First-principles data

Formula	Symmetry	Case	Theory	Remark	Surface energy σ [J m-2]
Al4C7S5Zr8(0001) surface	#156	-	r2SCAN	-	0.05
Ti2TcFe	P4/mmm	(210) surface	r2SCAN	-	2.71
Fe-Pd compound FePd13	#12	(310) slab	r2SCAN	-	1.67
Hf2Re	Cmcm	(041) surface	r2SCAN	-	2.27
MgZnSi2N4	Pc	(110) surface	r²SCAN+rVV10	-	2.36
B2Se3	Cc	(100) surface	r2SCAN	-	0.34
RbCuAu4	Cmmm	(201) surface	r2SCAN	-	0.68
Ac-Al compound AcAl3	#194	(11-20) slab	r2SCAN	-	1.09
Si9O2N6	P21	(10-2) surface	r2SCAN	may be polar	1.88
Pa-Co-Sn compound PaCoSn	#216	(110) slab, NM calculation	r2SCAN	-	1.45
scandium cobalt aluminum silicide ScCo3Al6Si2	#191	(10-11) slab	r2SCAN	-	1.03
Mg3In28CrN32	P3m1	(0001) surface, no spin	r2SCAN	may be polar	1.88
palladium zinc boride Pd6Zn2B	#225	(100) slab	r2SCAN	-	1.48
tin sesquiselenide (Sn2Se3)	#12	(001) slab	r²SCAN+rVV10	-	0.18
lithium indium telluride Li2InTe2	#164	(01-12) slab	r2SCAN	-	0.25
CoMnO6SbSc(11-23) surface	#146	-	r2SCAN	may be polar	1.02